Calculations on SiCl2 adsorbed on hydroxylated monoclinic HfO2(-111), with 2.3 terminal OH and 2.3 bridging OH per nm² (coverage 0.76 per nm², intact) with RPBE-D3//r²SCAN+rVV10 (remark: not checked against measurements; at best metastable, as a reacted form is lower in r2SCAN+rVV10) yield an E_ad (negative values indicate attraction to the surface) of -1.41 eV.